DFT results

compound; symmetry; case; functional; remark; surface energy [J/m2]
YScInN3 (010); Imm2; 7.0 Å slab; PBEsol; -; 1.06
Li; Im-3m; (110) surface, 12.1 Å film; BLYP; -; 0.34
KNaTe (001); Pnma; 18.5 Å slab; PBEsol; -; 0.30
ordered Hf0.5Ti0.5O2 (110); Pmc21; 3.6 Å slab; PBE; doubtful: it includes the strain energy of another functional's geometry; 0.44
ordered Si1.5Ge0.5C (100); I-4m2; 9.8 Å slab; r2SCAN; doubtful: it includes the strain energy of another functional's geometry; 1.17
rock-salt barium sulfide (110); -; 13.7 Å slab; revPBE; doubtful: it includes the strain energy of another functional's geometry; 0.57
MnCrGe2 (110); Fm-3m; 4.1 Å slab; MACE-MPA-0 (machine-learned potential); -; 0.57
CoAgAl2 (110); P4/mmm; 8.1 Å slab; PBEsol; -; 1.61
RuCuAl2; Cmme; (110) surface, 4.3 Å film; PET-OMAD-S (machine-learned potential); -; 1.77
gamma-MoNi3 (100); -; 4.2 Å slab; r2SCAN; doubtful: it includes the strain energy of another functional's geometry; 2.39
CoAl2 (001); P2/m; 6.3 Å slab; RPBE; doubtful: it includes the strain energy of another functional's geometry; 1.62
TiSiC2; P3m1; (11-20) surface, 6.5 Å film; PBEsol; -; 2.10
zinc-blende ZnS (110); F-43m; 3.8 Å slab; revPBE+D3; doubtful: it includes the strain energy of another functional's geometry; 0.60
chalcopyrite silver indium selenide (110); I-42d; 8.8 Å slab; PBE; -; 0.27
ScVC2 (11-20); R-3m; 9.2 Å slab; PET-MAD-S 1.6 (machine-learned potential); -; 2.63
IrPtGeSi (010); Pmc21; 18.2 Å slab; optB86b-vdW; doubtful: it includes the strain energy of another functional's geometry; 2.16
TaSi2 (tantalum disilicide); I4/mmm; (001)-oriented surface, 16.3 Å slab; CHGNet 0.3.0 (machine-learned potential); -; 0.66
LiSnSb (100); Cmc21; 8.5 Å slab; PBEsol; -; 0.41
Nb2AlN3 (100); C2/m; 14.0 Å slab; PET-OMat-S (machine-learned potential); -; 2.40
CeAgSb2 (100); P4/nmm; 4.4 Å slab; PBEsol; -; 1.01
ordered In0.2Al0.8P0.6As0.4 (100); Imm2; 6.0 Å slab; LDA; doubtful: it includes the strain energy of another functional's geometry; 1.01
ordered AlP0.4As0.6 (11-20); R3m; 5.9 Å slab; MACE-MPA-0+D3(BJ) (machine-learned potential); -; 0.95
beta-molybdenum diboride (11-20); R-3m; 4.5 Å slab; MACE-MPA-0 (machine-learned potential); -; 2.86
La2O2Se (lanthanum oxyselenide); P-3m1; (11-20)-oriented surface, 4.0 Å slab; SevenNet-0+D3(BJ) (machine-learned potential); -; 0.92